Simulation summary

Calculations on the band of the C-C stretch of CH bonded to two C and Ru (mixed with the bend of CH bonded to two C and Ru; scissor of CH2 bonded to C and Ru; one mode per cell) at the reacting site after the step O-H* + Ru(EtCp)(dmpd) → O-Ru(dmpd)* + EtCpH (dmpd = 2,4-dimethylpentadienyl) on α-cristobalite SiO2(101) slab bearing 4.9 single silanols (≡Si-OH) per square nanometer of surface (cell covering 1.6 square nanometres) with DFT-PBEsol (remark: not checked against measurements; the product may have lower forms; rough, from few k-points) yield an IR intensity per cell summed over both in-plane directions of 7.6 km/mol.